When the band of the Si-O stretch of O bonded to In and Si (one mode per cell) at the reacting site after the step O-H* + InMe3 → O-InMe2* + CH4 on α-cristobalite SiO<sub>2</sub>(101) slab bearing 4.9 single silanols (≡Si-OH) per square nanometer of surface (computational cell 1.6 nm² in area) is calculated with GGA-PBEsol (remark: the product may have lower forms), the mean length of the stretching bonds is 1.607 Å.

When an O atom (neighbours Ga at 1.89 Å (which has 4 O), In at 2.03 Å (4 O), Zn at 2.09 Å (4 O); 2.01 Å from the defect) at an O vacancy (charge 0; the missing O was bonded to 1 In, 2 Ga and 1 Zn; nearest metals Zn at 1.7 Å, Ga at 1.8 Å, Ga at 1.9 Å, In at 2.5 Å and Zn at 3.7 Å) in InGaZnO<sub>4</sub> (amorphous, low density, 5.24 g/cm³) (1 eV broadening, energies calibrated against the measured ZnO peak) is calculated with r²SCAN with a full core hole (remark: such values missed their lab check; a learned potential made the glass), the onset of the O K-edge absorption (where the cross-section reaches 0.25 Mb) is 530.79 eV, the centroid of the O K-edge absorption (over 528 to 548 eV) is 538.52 eV, the peak energy of the O K-edge absorption (1st of 3 peaks) is 532.3 eV, the peak energy of the O K-edge absorption (2nd of 3 peaks) is 536.3 eV and the peak energy of the O K-edge absorption (3rd of 3 peaks) is 538.6 eV.

We ran RPBE//rev-vdW-DF2 on NH<sub>2</sub>-covered Mo(111) (slab area 1.2 × 10⁻¹⁴ cm² per cell) and found that its mean formation energy per adsorbate (0.8 per nm², against NH3(g) and H2(g)) is -0.77 eV, its mean formation energy per adsorbate (3.3 per nm², against NH3(g) and H2(g)) is -0.74 eV, its mean formation energy per adsorbate (5.8 per nm², against NH3(g) and H2(g)) is -0.72 eV, its mean formation energy per adsorbate (7.5 per nm², against NH3(g) and H2(g)) is -0.66 eV, its mean formation energy per adsorbate (9.2 per nm², against NH3(g) and H2(g)) is -0.53 eV and its mean formation energy per adsorbate (11.6 per nm², against NH3(g) and H2(g)) is -0.28 eV.

We ran r²SCAN ΔSCF on r²SCAN+rVV10 geometries on an O atom (in C2H3O; bonded to C, and to Ru of the surface) of reacted MeCHO (split into C2H3O (on Ru) and H (on Ru)) on clean Ru(0001) surface (surface coverage 0.99 nm⁻²) (remark: not checked against measurements; other products may be lower) and found that its core-level O 1s binding-energy shift (relative to O bonded to C in gaseous MeCHO, after adding the adsorbate-free surface's work function) is -2.53 eV, its initial-state part of the O 1s shift (relative to O bonded to C in gaseous MeCHO, after adding the adsorbate-free surface's work function) is 1.75 eV and its final-state (screening) part of the O 1s shift (relative to O bonded to C in gaseous MeCHO, after adding the adsorbate-free surface's work function) is -4.28 eV.

We ran GGA-PBEsol on the band of the antisymmetric Ge-H stretch of GeH3 bonded to Ge (4 modes per cell) at the reacting site after the step Ge2H6(g) → GeH3* + GeH3* (at neighbouring atoms of two dimers in one row (bare Ge and bare Ge)) on otherwise H-terminated Si(001)-2×1 (computational cell 2.4 nm² in area) (remark: not checked against measurements; the product may have lower forms; rough, from few k-points) and found that its infrared intensity (per cell, summed over both in-plane directions) is 570 km/mol.

We ran r²SCAN+rVV10 on a free-standing (-101) slab of monoclinic (P21/c) HfO<sub>2</sub> with 8 cation layers (HCl uptake: 1 per 35 Å² per face) (remark: not checked against measurements; sensitive to the arrangement of H) and found that its magnitude of the difference between its faces' vacuum levels is 0.01 eV and its change in ionisation energy from the bare film (from the bulk band edge, mean of both faces) is 1.10 eV.

We ran HSE06-D3(BJ)//r²SCAN+rVV10 on the etch step (*N)2(*NH)Si(OH) + HF(g) → (*N)2SiF(OH)···*NH2 (HF adding across the Si-N back bond (to *NH), with a neighbouring group of the surface as the proton's relay) on (0001)-oriented β-Si<sub>3</sub>N<sub>4</sub> covered by OH and NH species at respective areal densities of 6.0 and 6.0 per nm² (simulation box with 1.50 nm² in-plane area) (remark: one edge is a state of the slab's back; the surface is metastable, as it has a lower form) and found that its theoretical gap of the thin slab with its surface states (before the step) is 5.02 eV, its highest occupied level of the slab (before the step, relative to vacuum) is -7.26 eV, its lowest unoccupied level of the slab (before the step, relative to vacuum) is -2.24 eV and its theoretical gap of the thin slab with its surface states (with the products adsorbed) is 5.02 eV.

We ran transition-state theory on rev-vdW-DF2//r²SCAN+rVV10 on 1-hexyne adsorbed on amorphous Al2O3 with 7.2 OH per nm² (1.11 nm² cell, gas at 10 Pa) (remark: not checked against measurements; includes a surface proton's move; one patch of a glass that a learned potential made; the slab has a lower form) and found that its log10 of the equilibrium fractional coverage by the intact molecule, ignoring reactions (250 °C) is -6.6.

We ran rev-vdW-DF2//r²SCAN+rVV10 on adsorbed Si<sub>2</sub>H<sub>6</sub> on a hydroxylated wurtzite ZnO(10-10) slab with 3.0 terminal OH, 3.0 bridging OH and 3.0 H<sub>2</sub>O per square nanometre (molecular adsorbate, areal density 0.75 nm⁻²) (remark: not checked against measurements) and found that its adsorption energy (negative if bound) is -0.37 eV.

We ran CCSD(T)//ωB97X-D3(BJ) on gaseous FeCl3 (name: iron trichloride) (remark: not checked against measurements; a ground state's spin is unsure) and found that its adiabatic ionization energy is 11.23 eV.

We ran ωB97M-V//ωB97X-D3(BJ) on gaseous NbF4 (name: niobium tetrafluoride) (remark: not checked against measurements) and found that its vertical ionization energy is 9.08 eV, its adiabatic ionization energy is 8.25 eV, its adiabatic electron affinity is 1.66 eV and its anion vertical detachment energy is 2.56 eV.

We ran RPBE on rescaled r²SCAN geometries on a free-standing 0.75 nm thick (100) film of ruthenium monoaluminide (Pm-3m, No. 221) (5 atomic planes, Al termination on each side, ordered Cl adsorption on the top surface at 5.6 atoms nm⁻², [010] transport at 300 K) (remark: not checked against measurements) and found that its ballistic conductance per width is 5.81 G₀/nm, its ballistic conductance per cross-sectional area is 0.596 ×10¹⁵ S/m², its ratio to the bulk's ballistic conductance per area is 0.480, its ratio to the bulk's conductivity (at the same constant relaxation time) is 0.436 and its ratio to the clean film's ballistic conductance (along the same crystal direction) is 1.22.

When the elementary step *NH<sub>3</sub> → *NH<sub>2</sub> + *H on Ir(111) in the presence of 1.2 adsorbed MeCp per nm² (slab area 1.61 × 10⁻¹⁴ cm² per cell) is calculated with rev-vdW-DF2 (remark: not checked against measurements), the reaction energy (each species adsorbed separately) is 0.34 eV.